Within r2SCAN+rVV10, neutral V(S) (next to 3 Nb) in Nb₂PtS₄Se₂ in C2/m (27-atom supercell) is found to have an average outward movement of the atoms coordinating the defect site of 0.076 Å and a maximum atomic displacement in the host lattice of 0.243 Å.
A neutral Al-on-P antisite (next to 1 Al and 3 In) in In4AlP2As3 in Cm (30-atom cell) was studied in r²SCAN, where its average outward movement of the atoms coordinating the defect site equals 0.076 Å and its maximum atomic displacement in the host lattice equals 0.148 Å.
Neutral V(Sc) (15-fold site) in scandium iridium oxide (Sc₃IrO) in Cmcm (30-atom supercell) was studied in r²SCAN (remark: doubtful: a label or description may not fit the structure that was computed), where its average outward movement of the atoms coordinating the defect site equals 0.232 Å.
Neutral Ti(Ta) in intermetallic TiTaCo₄Pt₂ in Pmm2 (32-atom supercell) was studied in r²SCAN (remark: doubtful), where its average outward movement of the atoms coordinating the defect site equals -0.006 Å and its maximum atomic displacement in the host lattice equals 0.023 Å.
Within r²SCAN, a neutral Si-on-Pd antisite in HfPdSi in Pnma (24-atom cell) is found to have an average outward movement of the atoms coordinating the defect site of -0.007 Å and a maximum atomic displacement in the host lattice of 0.182 Å.
Within r²SCAN, neutral V(Cu) in strontium copper iron arsenide (Sr₃Cu₂Fe₂As₄) in P3̄m1 (33-atom supercell) is found to have an average outward movement of the atoms coordinating the defect site of 0.041 Å and a maximum atomic displacement in the host lattice of 0.115 Å.
A neutral As vacancy (next to 3 Al and 1 Ga) in Ga3Al3N4As2 in P3m1 (36-atom cell) was studied in r²SCAN, where its average outward movement of the atoms coordinating the defect site equals -0.380 Å and its maximum atomic displacement in the host lattice equals 0.452 Å.
A neutral Ti vacancy (site 3 of 3) in Ti5Sn2 in C2/m (28-atom cell) was studied in r²SCAN, where its average outward movement of the atoms coordinating the defect site equals -0.028 Å and its maximum atomic displacement in the host lattice equals 0.115 Å.
Within r²SCAN, neutral V(Ca) in calcium iridium germanide (CaIr₂Ge₂) in I4/mmm (25-atom supercell) is found to have an average outward movement of the atoms coordinating the defect site of 0.001 Å and a maximum atomic displacement in the host lattice of 0.062 Å.
Within r²SCAN, neutral V(Ga) (11-fold site) in intermetallic BaNi₄Ga₆ in P6̄m2 (33-atom supercell) is found to have an average outward movement of the atoms coordinating the defect site of -0.010 Å and a maximum atomic displacement in the host lattice of 0.085 Å.
Neutral Pd(Pt) (site 1 of 2) in intermetallic Ti₅Pt₄Pd in P4/mmm (40-atom supercell) was studied in r²SCAN, where its average outward movement of the atoms coordinating the defect site equals 0.004 Å and its maximum atomic displacement in the host lattice equals 0.027 Å.
Within r²SCAN, neutral V(Ta) in intermetallic TaWCr₂ in P4/mmm (32-atom supercell) is found to have an average outward movement of the atoms coordinating the defect site of -0.042 Å and a maximum atomic displacement in the host lattice of 0.043 Å.